Calculated properties

Ta(NH$_{3}$)F* → TaF* + NH$_{3}$* on TaN(10$\bar{1}$1) (ε phase, N-term.)
functional: harmonic transition-state theory on optB88-vdW//rev-vdW-DF2
remark: the same calculation in rev-vdW-DF2 missed its lab check on barriers; the barrier may be too low, as DFT didn't follow the whole path; the saddle is mainly another motion than the bond's breaking
log10(k$_{f}$/s⁻¹) at 200 °C: 9.0
log10(k$_{f}$/s⁻¹) at 300 °C: 9.7
log10(k$_{f}$/s⁻¹) at 400 °C: 10.1
log10 of the reverse rate constant in s⁻¹ at 300 °C, per site at unit coverages: 6.0

SiClF$_{3}$* → SiF$_{3}$* + Cl* on the Si-terminated C54-TiSi$_{2}$(111) surface
functional: harmonic transition-state theory on optB88-vdW//rev-vdW-DF2
remark: the same calculation in rev-vdW-DF2 missed its lab check on barriers
log10(k$_{f}$/s⁻¹) at 200 °C: 4.5
log10(k$_{f}$/s⁻¹) at 300 °C: 5.8
log10(k$_{f}$/s⁻¹) at 400 °C: 6.7
log10 of the reverse rate constant in s⁻¹ at 300 °C, per site at unit coverages: 2.1
log10 of the reaction probability per gas-surface collision at 300 °C: -7.2

reaction Al(dmap)I* → Al(dmap)* + I* on Al-terminated θ-CuAl2(001), dmap: 1-dimethylamino-2-propoxide
functional: harmonic transition-state theory on rev-vdW-DF2
remark: this method missed its lab check on barriers
log10(k$_{f}$/s⁻¹) at 200 °C: 9.4
log10(k$_{f}$/s⁻¹) at 300 °C: 9.9
log10(k$_{f}$/s⁻¹) at 400 °C: 10.3

H-transfer step from adsorbed CH$_{3}$CC to the Ru(10$\bar{1}$5) surface, CH$_{3}$CC* → CH$_{2}$CC* + H*
functional: harmonic transition-state theory on RPBE//rev-vdW-DF2
log10(k$_{f}$/s⁻¹) at 200 °C: 7.8
log10(k$_{f}$/s⁻¹) at 300 °C: 8.6
log10(k$_{f}$/s⁻¹) at 400 °C: 9.2
log10 of the reverse rate constant in s⁻¹ at 300 °C, per site at unit coverages: 7.6

*SiHCH3 → *SiCH3 + *H on t-MoSi2(112) (tetragonal phase, Si-terminated)
functional: harmonic transition-state theory on RPBE//rev-vdW-DF2
log10(k$_{f}$/s⁻¹) at 200 °C: 7.0
log10(k$_{f}$/s⁻¹) at 300 °C: 8.0
log10(k$_{f}$/s⁻¹) at 400 °C: 8.8

reaction cyclo[CH(SiCl2)CHCHCHCH]* → cyclo[CH(SiCl)CHCHCHCH]* + Cl* on Si-terminated TiSi(210) (axes b < c < a)
functional: harmonic transition-state theory on r²SCAN+rVV10//rev-vdW-DF2
remark: the same calculation in rev-vdW-DF2 missed its lab check on barriers
log10(k$_{f}$/s⁻¹) at 200 °C: 11.4
log10(k$_{f}$/s⁻¹) at 300 °C: 11.6
log10(k$_{f}$/s⁻¹) at 400 °C: 11.8
log10 of the reverse rate constant in s⁻¹ at 300 °C, per site at unit coverages: 10.6

the reaction CCN* → C2* + N* on Rh(211)
functional: harmonic transition-state theory on optB88-vdW//rev-vdW-DF2
remark: the same calculation in rev-vdW-DF2 missed its lab check on barriers
log10(k$_{f}$/s⁻¹) at 200 °C: -4.2
log10(k$_{f}$/s⁻¹) at 300 °C: -1.2
log10(k$_{f}$/s⁻¹) at 400 °C: 0.9
log10 of the reverse rate constant in s⁻¹ at 300 °C, per site at unit coverages: -5.5

surface dissociation step CH$_{3}$C(C)CH$_{2}$* + * → CH$_{3}$C(C)CH* + H* on Al/Co-terminated CoAl(110)
functional: harmonic transition-state theory on optB88-vdW//rev-vdW-DF2
remark: the same calculation in rev-vdW-DF2 missed its lab check on barriers
log10(k$_{f}$/s⁻¹) at 200 °C: 5.4
log10(k$_{f}$/s⁻¹) at 300 °C: 6.7
log10(k$_{f}$/s⁻¹) at 400 °C: 7.7
log10 of the reverse rate constant in s⁻¹ at 300 °C, per site at unit coverages: 5.1

SiCl$_{2}$I$_{2}$(a) → SiClI$_{2}$(a) + Cl(a) on the Si-terminated (112) face of the tetragonal polymorph of WSi$_{2}$
functional: harmonic transition-state theory on RPBE//rev-vdW-DF2
remark: an adsorbate has partly split; further bonds break past the saddle
log10(k$_{f}$/s⁻¹) at 200 °C: 4.0
log10(k$_{f}$/s⁻¹) at 300 °C: 5.5
log10(k$_{f}$/s⁻¹) at 400 °C: 6.6

reaction Ir(cyclo[CCH2CH2CHCHCH2CH2CH])(Cp)* → Ir(Cp)* + cyclo[CCH2CH2CHCHCH2CH2CH]* on Ir(211)
functional: harmonic transition-state theory on r²SCAN+rVV10//rev-vdW-DF2
remark: the same calculation in rev-vdW-DF2 missed its lab check on barriers; the barrier may be far too high, as the path may not begin at the reactant's lowest pose
log10(k$_{f}$/s⁻¹) at 200 °C: 3.3
log10(k$_{f}$/s⁻¹) at 300 °C: 5.1
log10(k$_{f}$/s⁻¹) at 400 °C: 6.5
log10 of the reverse rate constant in s⁻¹ at 300 °C, per site at unit coverages: -3.8

cyclo[C(CHCH)CCCHCHCH](ads) + O(ads) → cyclo[C(CHC)CCCHCHCH](ads) + OH(ads) on Mo(321)
functional: harmonic transition-state theory on r²SCAN+rVV10//rev-vdW-DF2
remark: the same calculation in rev-vdW-DF2 missed its lab check on barriers
200 °C forward rate constant per site at unit coverages, log10(k/s⁻¹): 1.9
300 °C forward rate constant per site at unit coverages, log10(k/s⁻¹): 3.8
400 °C forward rate constant per site at unit coverages, log10(k/s⁻¹): 5.2
log10 of the reverse rate constant in s⁻¹ at 300 °C, per site at unit coverages: 6.1

dissociation of adsorbed cyclo[C(CH$_{2}$CH$_{3}$)(SiH$_{3}$)CHCHCHCH] into adsorbed EtCp and SiH$_{3}$ on the Ni-terminated δ-Ni$_{2}$Si(100) surface (lattice parameters b < a < c)
functional: harmonic transition-state theory on RPBE//rev-vdW-DF2
remark: it probably has a faster way to split
log10(k$_{f}$/s⁻¹) at 200 °C: 1.4
log10(k$_{f}$/s⁻¹) at 300 °C: 3.7
log10(k$_{f}$/s⁻¹) at 400 °C: 5.3
log10 of the reverse rate constant in s⁻¹ at 300 °C, per site at unit coverages: -2.3
log10 of the reaction probability per gas-surface collision at 300 °C: -3.6

the reaction SiH2Br2* → SiH2Br* + Br* on Si-terminated TaSi2(10-12)
functional: harmonic transition-state theory on optB88-vdW//rev-vdW-DF2
remark: the same calculation in rev-vdW-DF2 missed its lab check on barriers; it probably has a faster way to split
log10(k$_{f}$/s⁻¹) at 200 °C: 10.5
log10(k$_{f}$/s⁻¹) at 300 °C: 10.8
log10(k$_{f}$/s⁻¹) at 400 °C: 11.1
log10 of the reverse rate constant in s⁻¹ at 300 °C, per site at unit coverages: 4.8
log10 of the reaction probability per gas-surface collision at 300 °C: 0.0

fragmentation of adsorbed CH$_{2}$NH into CH$_{2}$ and NH adspecies on Si-terminated Mo$_{5}$Si$_{3}$(110)
functional: harmonic transition-state theory on r²SCAN+rVV10//rev-vdW-DF2
remark: the same calculation in rev-vdW-DF2 missed its lab check on barriers; a much lower path may exist
log10(k$_{f}$/s⁻¹) at 200 °C: -4.6
log10(k$_{f}$/s⁻¹) at 300 °C: -1.4
log10(k$_{f}$/s⁻¹) at 400 °C: 0.8
log10 of the reverse rate constant in s⁻¹ at 300 °C, per site at unit coverages: -7.3
log10 of the reaction probability per gas-surface collision at 300 °C: 0.0

N–O bond cleavage in adsorbed NO, leaving N* and O*, on NbSi$_{2}$(10$\bar{1}$2) with Si termination
functional: harmonic transition-state theory on r²SCAN+rVV10//rev-vdW-DF2
remark: the same calculation in rev-vdW-DF2 missed its lab check on barriers; the surface itself rearranges
log10(k$_{f}$/s⁻¹) at 200 °C: 9.0
log10(k$_{f}$/s⁻¹) at 300 °C: 9.8
log10(k$_{f}$/s⁻¹) at 400 °C: 10.3
log10 of the reverse rate constant in s⁻¹ at 300 °C, per site at unit coverages: -19.9

the reaction Al(N(CH3)2)F* → AlF* + N(CH3)2* on Al/Ir-terminated IrAl(110)
functional: harmonic transition-state theory on rev-vdW-DF2
remark: this method missed its lab check on barriers
log10(k$_{f}$/s⁻¹) at 200 °C: 4.5
log10(k$_{f}$/s⁻¹) at 300 °C: 5.9
log10(k$_{f}$/s⁻¹) at 400 °C: 6.9
log10 of the reverse rate constant in s⁻¹ at 300 °C, per site at unit coverages: 9.9

*AlBrI$_{2}$ → *AlBrI + *I on Al$_{3}$Ti(110) (Al-terminated)
functional: harmonic transition-state theory on r²SCAN+rVV10//rev-vdW-DF2
remark: the same calculation in rev-vdW-DF2 missed its lab check on barriers
log10(k$_{f}$/s⁻¹) at 200 °C: 12.1
log10(k$_{f}$/s⁻¹) at 300 °C: 12.2
log10(k$_{f}$/s⁻¹) at 400 °C: 12.2
log10 of the reverse rate constant in s⁻¹ at 300 °C, per site at unit coverages: 11.7
log10 of the reaction probability per gas-surface collision at 300 °C: 0.0

O-transfer step from adsorbed HCOOH to the Co(0001) surface, HCOOH* → CHOH* + O*
functional: harmonic transition-state theory on r²SCAN+rVV10//rev-vdW-DF2
remark: the same calculation in rev-vdW-DF2 missed its lab check on barriers; the barrier may be far too high, as the path may not begin at the reactant's lowest pose
log10(k$_{f}$/s⁻¹) at 200 °C: 4.2
log10(k$_{f}$/s⁻¹) at 300 °C: 5.5
log10(k$_{f}$/s⁻¹) at 400 °C: 6.4
log10 of the reverse rate constant in s⁻¹ at 300 °C, per site at unit coverages: 5.2
log10 of the reaction probability per gas-surface collision at 300 °C: -4.2

cyclo[CH$_{2}$CH$_{2}$CH$_{2}$CH$_{2}$CH$_{2}$]* → cyclo[CH$_{2}$CH$_{2}$CH$_{2}$CH$_{2}$CH]* + H* on the Si-terminated (111) surface of CoSi$_{2}$
functional: harmonic transition-state theory on optB88-vdW//rev-vdW-DF2
remark: the same calculation in rev-vdW-DF2 missed its lab check on barriers
log10(k$_{f}$/s⁻¹) at 200 °C: 0.5
log10(k$_{f}$/s⁻¹) at 300 °C: 2.4
log10(k$_{f}$/s⁻¹) at 400 °C: 3.8
log10 of the reverse rate constant in s⁻¹ at 300 °C, per site at unit coverages: 2.4
log10 of the reaction probability per gas-surface collision at 300 °C: -9.2

reaction ScCl* → Sc* + Cl* on Al/Sc-terminated Al3Sc(111) precovered with 13.8 Al per nm², in-plane cell area 1.16 nm²
functional: harmonic transition-state theory on RPBE//rev-vdW-DF2
log10(k$_{f}$/s⁻¹) at 200 °C: -4.9
log10(k$_{f}$/s⁻¹) at 300 °C: -1.9
log10(k$_{f}$/s⁻¹) at 400 °C: 0.2
log10 of the reverse rate constant in s⁻¹ at 300 °C, per site at unit coverages: 11.6

reaction Ni(iPr-amd)* → Ni* + iPr-amd* on Al/Ni-terminated NiAl(110), iPr-amd: N,N'-diisopropylacetamidinate
functional: harmonic transition-state theory on optB88-vdW//rev-vdW-DF2
remark: the same calculation in rev-vdW-DF2 missed its lab check on barriers
log10(k$_{f}$/s⁻¹) at 200 °C: 2.2
log10(k$_{f}$/s⁻¹) at 300 °C: 4.0
log10(k$_{f}$/s⁻¹) at 400 °C: 5.2
log10 of the reverse rate constant in s⁻¹ at 300 °C, per site at unit coverages: 6.2

the reaction SiH2CH3* → CH3* + SiH2* on Ru/Si-terminated CsCl-type RuSi(110)
functional: harmonic transition-state theory on r²SCAN+rVV10//rev-vdW-DF2
remark: the same calculation in rev-vdW-DF2 missed its lab check on barriers
log10(k$_{f}$/s⁻¹) at 200 °C: -1.0
log10(k$_{f}$/s⁻¹) at 300 °C: 1.4
log10(k$_{f}$/s⁻¹) at 400 °C: 3.1
log10 of the reverse rate constant in s⁻¹ at 300 °C, per site at unit coverages: 10.2

the reaction SiCl2OC(CH3)(CHC(CH3)(O))* → SiClOC(CH3)(CHC(CH3)(O))* + Cl* on Ni/Si-terminated NiSi(010) (axes b < a < c)
functional: harmonic transition-state theory on optB88-vdW//rev-vdW-DF2
remark: the same calculation in rev-vdW-DF2 missed its lab check on barriers
log10(k$_{f}$/s⁻¹) at 200 °C: 12.2
log10(k$_{f}$/s⁻¹) at 300 °C: 12.2
log10(k$_{f}$/s⁻¹) at 400 °C: 12.3
log10 of the reverse rate constant in s⁻¹ at 300 °C, per site at unit coverages: 6.7

surface dissociation step O$_{2}$(ad) → 2 O(ad) on copper(111)
functional: harmonic transition-state theory on rev-vdW-DF2
remark: this method missed its lab check on barriers
log10(k$_{f}$/s⁻¹) at 200 °C: 12.3
log10(k$_{f}$/s⁻¹) at 300 °C: 12.4
log10(k$_{f}$/s⁻¹) at 400 °C: 12.6
log10 of the reverse rate constant in s⁻¹ at 300 °C, per site at unit coverages: -8.8
log10 of the reaction probability per gas-surface collision at 300 °C: 0.0